First-principles data

| Formula | Space group | Theory | MgY2SiO6–MgIn2SiO6 mixing energy (R-3 endmembers as reference) [meV/atom] |
|---|---|---|---|
| MgYInSiO6 | #146 | r2SCAN+rVV10 | 12.91 |